With r2SCAN+rVV10, we obtain for C24H24O18Yb2 (space group P-1) a hole effective mass at 6° from the a axis of 1.4 m0 and a hole effective mass mh* at 17° from the b* axis of 6.9 m0. Calculations on Gd₂GeI₂ (space group P3̄m1, No. 164) with r2SCAN+rVV10 yield an in-plane (ab) hole effective mass of 0.90 m0 and a hole effective mass along c of 12 m0.